DFT results

the reaction TiCpCl3* + H* → TiCl3* + CpH* on N/Ti-terminated TiN(100)
functional: rev-vdW-DF2
remark: this method missed its lab check; the saddle is only one stage's, and another may be higher; a lower minimum lies just before the saddle; DFT didn't follow the whole path
Ea relative to separately adsorbed reactants: 0.05 eV

F* + Si2H6* → HF* + SiH3SiH2* on Si-terminated TaSi2(10-12)
functional: optB88-vdW//rev-vdW-DF2
remark: the same calculation in rev-vdW-DF2 missed its lab check; an adsorbate has partly split; a lower path, on which other bonds change too, may exist; a much lower path may exist
Ea relative to separately adsorbed reactants: 2.09 eV

removal of one Cl from adsorbed cyclopentadienyltitanium trichloride by AlH3* to give CpTiCl2* and AlH3Cl* on Al-terminated Al3Ti(110)
functional: RPBE//rev-vdW-DF2
remark: only an estimate, as no saddle converged
Ea relative to separately adsorbed reactants: 0.77 eV

surface reaction between AlH3Cl* and WCl4* giving WHCl4* and AlH2Cl* on tungsten (110)
functional: rev-vdW-DF2
remark: this method missed its lab check; only an estimate, as no saddle converged
Ea relative to separately adsorbed reactants: 0.76 eV

surface reaction SiCl* + H* → HCl* + Si* on the Si-terminated Mo3Si(110) surface
functional: RPBE//rev-vdW-DF2
remark: only an estimate, as no saddle converged
Ea relative to separately adsorbed reactants: 1.30 eV

CH2C(C)C* + O* → CHC(C)C* + OH* on Ru(10-15)
functional: rev-vdW-DF2
remark: this method missed its lab check
Ea relative to separately adsorbed reactants: 2.05 eV

elementary step Al(C2H5)3* + TiCl4* → Al(C2H5)3Cl* + TiCl3* on the Al-terminated (110) surface of γ-TiAl
functional: rev-vdW-DF2
remark: this method missed its lab check
Ea relative to separately adsorbed reactants: 1.08 eV

the reaction IrCl(CO)3* + AlI2* → Ir(CO)3* + AlClI2* on Al/Ir-terminated IrAl(110)
functional: r2SCAN+rVV10//rev-vdW-DF2
remark: the same calculation in rev-vdW-DF2 missed its lab check; only an estimate, as no saddle converged; the top lies below the separated reactants or products
Ea relative to separately adsorbed reactants: -0.07 eV

the reaction MoCl5* + Si* → MoCl4* + SiCl* on Mo(321)
functional: rev-vdW-DF2
remark: this method missed its lab check; the barrier may be far too high, as the path may not begin at the reactant's lowest pose; only an estimate, as no saddle converged
Ea relative to separately adsorbed reactants: 2.10 eV

the reaction Al(CH3)2ClF* + RhF5* → Rh(CH3)F5* + Al(CH3)ClF* on Al/Rh-terminated RhAl(110)
functional: r2SCAN+rVV10//rev-vdW-DF2
remark: the same calculation in rev-vdW-DF2 missed its lab check; only an estimate, as no saddle converged; further bonds break past the saddle; the top lies below the separated reactants or products
Ea relative to separately adsorbed reactants: 0.85 eV

Sc(C2H5)Br2 + H → ScBr2 + C2H6 reaction with all species adsorbed on Al/Sc-terminated Al3Sc(111)
functional: rev-vdW-DF2
remark: this method missed its lab check; the saddle is only one stage's, and another may be higher; DFT didn't follow the whole path
Ea relative to separately adsorbed reactants: 0.72 eV

reaction Al(CH3)3* + TaI5* → Al(CH3)3I* + TaI4* on the Al-terminated Al3Ta(110) surface
functional: RPBE//rev-vdW-DF2
remark: only an estimate, as no saddle converged; further bonds break past the saddle
Ea relative to separately adsorbed reactants: 0.80 eV

CH2C(O)CHC(CH)O* + O* → CH2C(O)CHC(C)O* + OH* on Co(0001)
functional: r2SCAN+rVV10//rev-vdW-DF2
remark: the same calculation in rev-vdW-DF2 missed its lab check; its magnetic state may differ from rev-vdW-DF2's
Ea relative to separately adsorbed reactants: 1.43 eV

CH3C(O)CHCHCHCH* + O* → CH3C(O)CHCHCHC* + OH* on Rh(211)
functional: r2SCAN+rVV10//rev-vdW-DF2
remark: the same calculation in rev-vdW-DF2 missed its lab check; the slab's lower magnetic state isn't used
Ea relative to separately adsorbed reactants: 0.63 eV

the reaction cyclo[CCH(O)CH2CH2CHCHCH2CH2]* + O* → cyclo[CCH(O)CH2CH2CCHCH2CH2]* + OH* on Ir(111)
functional: r2SCAN+rVV10//rev-vdW-DF2
remark: the same calculation in rev-vdW-DF2 missed its lab check
Ea relative to separately adsorbed reactants: 1.56 eV

reaction NH* + O* → OH* + N* on Ni/Si-terminated NiSi(010) (axes b < a < c)
functional: rev-vdW-DF2
remark: this method missed its lab check
Ea relative to separately adsorbed reactants: 1.56 eV